Crystal & Case & Method & Remark & Result \\
\hline
Mo(110) slab, initially bare, with H surface coverage of 1.2 atoms per square nanometre & removal of one surface atom as Mo(g), 0.84 nm² slab cell & rev-vdW-DF2//r²SCAN+rVV10 & not checked against measurements; an upper bound & removal energy (at the easiest site found, with any ligands taken from the surface) 8.15 eV \\
Si0.5Ge0.5(100)-(2×1), with one H on each dimer atom & etch step (*Ge)2(*SiH)GeH + CF3(g) → (*Ge)2(*SiH)Ge• + CHF3(g) (CF3• taking H), 1.22 nm² cell & HSE06-D3(BJ)//r²SCAN+rVV10 & not checked against measurements; one random arrangement of the alloy & adsorption energy before reaction (negative if bound) -0.15 eV; reaction energy (from the separated reactants to the separated products) -1.54 eV; reaction energy (from the separated reactants to the adsorbed products, before desorption) -1.71 eV; desorption energy of the gaseous product 0.17 eV \\
*Al(C$_2$H$_5$)(CH$_3$) → *Al(CH$_3$) + *C$_2$H$_5$ on the Al-terminated (110) facet of Al$_3$Ti & - & optB88-vdW//rev-vdW-DF2 & the same calculation in rev-vdW-DF2 missed its lab check; no saddle, as the path falls straight to the products & energy of the proposed path's top above the adsorbed reactant 0.05 eV \\
Al(acac)3 adsorbed on α-cristobalite SiO2(101) with 4.9 single silanols per nm² & non-dissociative adsorption, θ = 0.61 nm⁻² & RPBE-D3//r²SCAN+rVV10 & the same calculation in r2SCAN+rVV10 missed its lab check & adsorption energy (negative if bound) -1.27 eV \\
amorphous Ga2O3 & O atom (bonded to 3 Ga; 3.83 Å from the defect) at interstitial H (charge +1; as a hydroxyl; nearest metals Ga at 2.3 Å, Ga at 2.4 Å, Ga at 2.4 Å, Ga at 2.8 Å and Ga at 3.0 Å) & HSE06 on r²SCAN geometries & such values missed their lab check; a learned potential made the glass & quadrupole coupling C_Q of ¹⁷O 5.41 MHz \\
pristine GaN(10$\bar{1}$0) & etch step *NH2 + *NH → *N + NH3(g) (NH3 forming from NH2 and a neighbouring NH; once the site has reacted with 3 HCl), A$_{cell}$ = 0.99 nm² & r²SCAN+rVV10 & not checked against measurements; may include halogens' moves to other cations; other bonds change too; the initial surface may have a lower form & reaction energy (to the separated products, at the best site found) 3.13 eV \\
bare Ru(0001) & reaction MoO2Cl2 → MoOCl2* + O* at a full inhibitor layer of butylphosphonic acid (bound by BuPO3H2 → PC4H10O3* + ½ H2; 5.7 per nm²), 1.57 nm² cell, gas at 10 Pa & transition-state theory on rev-vdW-DF2//r²SCAN+rVV10 & not checked against measurements; an inhibitor lifts off the surface, over an unknown barrier; from a constrained structure, not a true saddle; includes a rearrangement of the surface; other bonds change too; the adsorbed precursor is ionized, so this holds only at about one per cell; the inhibitors move aside, over an unknown barrier; the reference layer relaxed to a lower form; the top may be a constrained point on the way into the layer; with estimated vibrations & log10 of the rate constant of the reaction from the adsorbed state in s⁻¹ (400 °C) -3.5 \\
elementary step *SiCl$_2$OC(CH$_3$)(CHC(CH$_3$)(O)) → *acac + *SiCl$_2$ over PtSi(011) (Si-terminated, cell with b < a < c) & acac: acetylacetonate & rev-vdW-DF2 & this method missed its lab check; the barrier may be far too high, as the path may not begin at the reactant's lowest pose & activation barrier from the adsorbed reactant 1.55 eV \\
atomic Ni adsorbed on Al/Ni-terminated NiAl(110) precovered with 5.3 Al(CH3) per nm² & slab cell with a surface area of 0.94 nm² & rev-vdW-DF2 & this method missed its lab check on clean surfaces & formation energy (against Ni(s)) -0.51 eV; change in adsorption energy from the clean surface (positive if weaker) -1.48 eV \\
SH on Se's site in free-standing monolayer 1T-PtSe2 & - & dielectric-dependent range-separated hybrid r²SCAN & such values missed their lab check & transition level above valence band (+1/0) 1.24 eV; transition level below conduction band (+1/0) 1.24 eV; transition level relative to the vacuum level (+1/0) -5.21 eV; transition level above valence band (0/-1) 1.80 eV; transition level below conduction band (0/-1) 0.67 eV; transition level relative to the vacuum level (0/-1) -4.64 eV \\
gas-phase EI fragmentation pathway GeF$_4$(OH$_2$) + e⁻ → [GeF$_4$]⁺ + H$_2$O + 2e⁻ & - & PBE0-D3(BJ)//ωB97X-D3(BJ) & not checked against measurements & thermochemical threshold energy at 0 K 14.80 eV \\
OH-terminated amorphous HfO$_2$ (6.7 groups/nm²) bearing Ru(dmbd)(CO)$_2$* formed from Ru(dmbd)(CO)$_3$ by CO elimination & H2 adsorbed, in-plane cell area 1.19 nm² & r²SCAN+rVV10 & one patch of a glass that a learned potential made; the precursor's own reaction is doubtful & shortest distance from the molecule's H to the surface's O 2.73 Å; net Bader charge of the adsorbed molecule 0.00 e \\